{"compound": "LaYO2Te", "space_group": "I4mm, no. 107", "system": "-2.4% biaxial strain in the (001) plane, other dimensions held", "method": "r2SCAN", "hole mass (harmonic mean over directions) [m_e]": 0.466, "energy relative to the unstrained cell [meV/atom]": 16.97, "mean in-plane stress, positive in tension [GPa]": -5.737}
{"compound": "SrPbO3", "space_group": "I4/mcm", "method": "r2SCAN-L", "remark": "doubtful", "hole mass (harmonic mean over directions) [m_e]": 0.635}
{"compound": "Ge2H6O2S", "space_group": "Cmcm, no. 63", "system": "-2.25% uniaxial strain along [010], other dimensions held", "method": "PBEsol+D3(BJ)", "hole mass (harmonic mean over directions) [m_e]": 1.397}
{"compound": "CuBiO2", "space_group": "P63/mmc", "method": "TASK", "hole mass (harmonic mean over directions) [m_e]": 1.519}
{"compound": "C8H18N4O6", "space_group": "P2_1/c, no. 14", "system": "at 0.5 GPa", "method": "rVV10", "remark": "doubtful", "hole mass (harmonic mean over directions) [m_e]": 7.322}
{"compound": "SiO2", "space_group": "P1, no. 1", "system": "+2% uniaxial strain along [100], other dimensions held", "method": "r2SCAN", "remark": "doubtful", "hole mass (harmonic mean over directions) [m_e]": 4.595}
{"compound": "LaCrO3", "space_group": "Imma, no. 74", "method": "PBEsol", "remark": "doubtful", "hole mass (harmonic mean over directions) [m_e]": 3.162}
{"compound": "Li4Sr4As3P", "space_group": "Pm, no. 6", "method": "PBEsol", "hole mass (harmonic mean over directions) [m_e]": 0.300}
{"compound": "BaSrYVO6", "space_group": "I-4, no. 82", "method": "LAK", "remark": "doubtful", "hole mass (harmonic mean over directions) [m_e]": 2.061}
{"compound": "C6H4F4Br2As2", "space_group": "P-1", "method": "r2SCAN+D3(BJ)-ATM", "hole mass (harmonic mean over directions) [m_e]": 2.269}
{"compound": "LiNGeO", "space_group": "R-3, no. 148", "method": "vdW-DF-C09", "hole mass (harmonic mean over directions) [m_e]": 1.365}
{"compound": "zinc blende CdSe", "space_group": "F-43m, no. 216", "system": "+1.6% biaxial strain in the (110) plane", "method": "AM05", "hole mass (harmonic mean over directions) [m_e]": 0.145, "energy relative to the unstrained cell [meV/atom]": 3.464, "mean in-plane stress, positive in tension [GPa]": 1.246, "experiment": "unstrained CdSe (P63mc): hole mass = 0.6 m_e"}
{"compound": "CsAsCl6", "space_group": "F-43m, no. 216", "system": "on the lattice of CsVCl6", "method": "SCAN", "remark": "doubtful", "hole mass (harmonic mean over directions) [m_e]": 2.204}
{"compound": "HgZnO2", "space_group": "R-3m", "system": "-2.4% biaxial strain in the (10-10) plane, other dimensions held", "method": "HSE06", "remark": "doubtful", "hole mass (harmonic mean over directions) [m_e]": 1.142}
{"compound": "Cd2Zn5S7", "space_group": "R3m, no. 160", "method": "PBEsol", "hole mass (harmonic mean over directions) [m_e]": 0.522}
{"compound": "In2B3N5", "space_group": "I-4m2, no. 119", "system": "at 4 GPa", "method": "LAK", "remark": "doubtful", "hole mass (harmonic mean over directions) [m_e]": 0.571}
{"compound": "YAuO2", "space_group": "P6_3/mmc, no. 194", "system": "+3% uniaxial strain along [11-20]", "method": "PBEsol", "hole mass (harmonic mean over directions) [m_e]": 0.746, "energy relative to the unstrained cell [meV/atom]": 5.633, "uniaxial stress, positive in tension [GPa]": 3.856}
{"compound": "B7N3Sb2As2", "space_group": "P1, no. 1", "method": "PBEsol", "hole mass (harmonic mean over directions) [m_e]": 0.796, "median energy of the optical transitions [eV]": 5.206}
{"compound": "C7H8O2S", "space_group": "P-1, no. 2", "method": "rVV10", "remark": "doubtful", "hole mass (harmonic mean over directions) [m_e]": 4.480}
{"compound": "C6H8Cl2N2Ni", "space_group": "P2/c, no. 13", "method": "optB86b-vdW+U", "remark": "doubtful", "hole mass (harmonic mean over directions) [m_e]": 3.080}
{"compound": "Mg3Cd2HgSe6", "space_group": "P3m1, no. 156", "system": "at 2 GPa", "method": "PBEsol", "hole mass (harmonic mean over directions) [m_e]": 0.309}
{"compound": "HfTiN2O", "space_group": "I4mm", "method": "MS-B86bl", "hole mass (harmonic mean over directions) [m_e]": 0.541}
{"compound": "Sr2HfPtO6", "space_group": "C2/m", "system": "at 5 GPa", "method": "SOGGA", "remark": "doubtful", "hole mass (harmonic mean over directions) [m_e]": 2.829}
{"compound": "Ca2Pb4Se3S3", "space_group": "P2/m, no. 10", "method": "r2SCAN", "hole mass (harmonic mean over directions) [m_e]": 0.248, "shear modulus (Hill average) [GPa]": 31.84, "Young's modulus (Hill average) [GPa]": 80.06, "Poisson's ratio (Hill average)": 0.257, "longitudinal speed of sound in a polycrystal [km/s]": 3.920}
{"compound": "CdZn4Se5", "space_group": "I-4m2, no. 119", "system": "on the lattice of PbZn4Se5", "method": "TASK", "hole mass (harmonic mean over directions) [m_e]": 0.356}
{"compound": "C4H3Cl2NS", "space_group": "P2_1/c, no. 14", "method": "TASK", "hole mass (harmonic mean over directions) [m_e]": 3.041}
{"compound": "AgAuPbO2", "space_group": "C2/c, no. 15", "method": "r2SCAN", "hole mass (harmonic mean over directions) [m_e]": 0.580, "shear modulus (Hill average) [GPa]": 15.39, "Young's modulus (Hill average) [GPa]": 42.06, "Poisson's ratio (Hill average)": 0.366, "longitudinal speed of sound in a polycrystal [km/s]": 2.690}
{"compound": "Li2SrGeSe4", "space_group": "I-42m, no. 121", "system": "at 0.5 GPa", "method": "LDA", "hole mass (harmonic mean over directions) [m_e]": 0.544}
{"compound": "Zn2SnSiP4", "space_group": "I-4", "method": "SCAN+rVV10", "hole mass (harmonic mean over directions) [m_e]": 0.247}
{"compound": "C18H12F4", "space_group": "P-1, no. 2", "system": "-1% uniaxial strain along [010]", "method": "non-SCC DFTB+LJ (tight binding)", "remark": "doubtful", "hole mass (harmonic mean over directions) [m_e]": 3.639}
{"compound": "BaK2GeSSe3", "space_group": "P1, no. 1", "method": "PBEsol", "hole mass (harmonic mean over directions) [m_e]": 1.349}
{"compound": "CdB2O4", "space_group": "I4/m, no. 87", "system": "-1.2% uniaxial strain along [001]", "method": "LDA", "hole mass (harmonic mean over directions) [m_e]": 1.391, "energy relative to the unstrained cell [meV/atom]": 1.856, "uniaxial stress, positive in tension [GPa]": -5.274}